DFT results

According to LAK, a two-dimensional (2D) nanosheet of HfS₄Sn has an ionization energy of 7.2 eV.

According to r2SCAN+SOC, the (101) face of In₂MgSe₄ (space group I-42m, #121) (d_slab = 10.3 Å) has an ionization energy of 6.1 eV.

At the PBEsol+D3 level, the (11-20) face of Lu₂O₂Se (space group P-3m1, #164) (d_slab = 7.4 Å) shows an ionization energy of 4.3 eV.

At the r2SCAN+rVV10 level, the (010) surface of FeTa2O6 (space group C2/m) (5.6 Å film) shows an ionization energy of 3.4 eV.

At the HSE06 hybrid DFT level, the (101) face of Cr₂O₆Re (space group P4₂/mnm, #136) (d_slab = 8.0 Å) shows an ionization energy of 5.4 eV.

According to r2SCAN meta-GGA, the (11-20) surface of KHBr2 (space group P63/mmc) (7.7 Å film) has an ionization energy of 6.5 eV.

According to r2SCAN meta-GGA, the (0001) face of Br₆Na₃Sc (space group P-31c, #163) (d_slab = 19.4 Å) has an ionization energy of 7.9 eV.

According to DFT (PBEsol), the (010) face of CuS₄SrTa (space group P2₁/m, #11) (d_slab = 8.3 Å) has an ionization energy of 5.7 eV.

At the r2SCAN meta-GGA level, the (100) face of LuO₃Sc (space group Pnma, #62) (d_slab = 8.4 Å) shows an ionization energy of 6.0 eV.

At the HISS level, the (100) face of Ag₂Br₂Cl₃Cs₃ (space group I4/mmm, #139) (d_slab = 7.7 Å) shows an ionization energy of 6.2 eV.

According to rev-vdW-DF2, a two-dimensional (2D) nanosheet of CdCl2-type Cl₂Co (3 layers thick) has an ionization energy of 6.4 eV.

At the MS1 level, the (10-10) face of Br₆CrLiRb₂ (space group P-3m1, #164) (d_slab = 18.9 Å) shows an ionization energy of 5.9 eV.

At the HISS level, the (11-20) surface of MgSnCoF6 (space group P312) (5.3 Å film) shows an ionization energy of 8.0 eV.

At the r2SCAN meta-GGA level, the (11-20) surface of AlNbCN (space group P3m1) (6.4 Å film) shows an ionization energy of 4.0 eV.

According to DFT-LDA, a two-dimensional (2D) nanosheet of Ge₂PtSe₂Te₂ (space group C2/m, #12) (3 layers thick) has an ionization energy of 5.4 eV.

According to DFT (PBEsol), the (010) face of AgSbTe₂ (space group C2/m, #12) (d_slab = 4.3 Å) has an ionization energy of 4.3 eV.

According to optPBE-vdW, a two-dimensional (2D) nanosheet of BGaNP has an ionization energy of 5.6 eV.

According to r2SCAN+D4, a two-dimensional (2D) nanosheet of SSb₂SeTe (space group Cm, #8) (2 layers thick) (remark: doubtful) has an ionization energy of 5.5 eV.

According to optPBE-vdW, the (11-20) face of AsB₄P₃ (space group P3m1, #156) (d_slab = 4.8 Å) has an ionization energy of 5.9 eV.

According to LAK, a (001) slab of SSr (ca. 15 Å thick) has an ionization energy of 4.9 eV.

At the rSCAN level, the (100) face of Cl₃RbSn (space group P2₁/m, #11) (d_slab = 10.9 Å) shows an ionization energy of 6.2 eV.

At the r2SCAN meta-GGA level, the (010) face of F₆Mn₂Sr (space group C2/m, #12) (d_slab = 8.1 Å) (remark: not the ground state) shows an ionization energy of 4.8 eV.

According to rVV10, a two-dimensional (2D) nanosheet of AlPSSi (space group P3m1, #156) (3 layers thick) (remark: doubtful) has an ionization energy of 6.2 eV.

At the DFT-LDA level, a neutral vacant Cl site (Va_Cl) in a sheet of Cl₃Co (32-atom host supercell) (remark: doubtful) shows an ionization energy of 5.9 eV.

At the BEEF-vdW level, the (100) face of ordered PbSe₀.₈Te₀.₂ (space group Immm, #71) (d_slab = 8.7 Å) shows an ionization energy of 4.6 eV.

At the DFT (PBEsol) level, the (010) face of Cu₂MgSSe₃Si (space group Cm, #8) (d_slab = 4.0 Å) shows an ionization energy of 5.5 eV.

At the r2SCAN meta-GGA level, the (100) surface of CaAlSiN3 (space group P21) (9.8 Å film) shows an ionization energy of 3.8 eV.

According to DFT (PBEsol), the (100) face of Al₂GaPSb₂ (space group Imm2, #44) (d_slab = 4.2 Å) has an ionization energy of 5.3 eV.

According to DFT (PBEsol), the (11-20) face of Br₆CsSbSr (space group P312, #149) (d_slab = 15.2 Å) (remark: doubtful: the cells may differ in a second way, such as a distortion that only some of them made, so their differences needn't come from the stated change) has an ionization energy of 6.3 eV.

As measured, MoTe2 (P63/mmc) has an ionisation energy of 4.9 eV ((0001) face, photoemission). According to r2SCAN+rVV10, a two-dimensional (2D) nanosheet of MoTe₂ (space group P-6m2, #187) (3 layers thick) (remark: doubtful) has an ionization energy of 5.1 eV.

According to r2SCAN meta-GGA, the (10-10) surface of Rb2LiRhBr6 (space group P-3m1) (18.9 Å film) has an ionization energy of 5.5 eV.

According to r2SCAN+D3(BJ)-ATM, the (110) surface of Sc2InAlN4 (space group P4/mmm) (11.1 Å film) has an ionization energy of 4.0 eV.